Simulation summary

Within r²SCAN, an O atom (bonded to 2 In and 1 Ga; 3.08 Å from the defect) at interstitial H (charge -1; as a hydroxyl; nearest metals Zn at 2.4 Å, Ga at 2.6 Å, In at 2.6 Å, In at 2.9 Å and Zn at 3.2 Å) in amorphous InGaZnO4 (remark: not checked against measurements; a learned potential made the glass; it may ionize in a larger cell; metals trap two of the electrons, and in HSE06 such forms are almost never as stable as charge +1; includes a lasting rearrangement of the glass; without the cell's charged background, about 0.2 eV higher per unit of positive charge; with the core hole its sign may differ) is found to have an initial-state O 1s binding-energy shift (relative to its element's mean in the defect-free film) of -0.38 eV and an initial-state O 1s binding-energy shift (relative to the same atom without the defect) of -0.02 eV.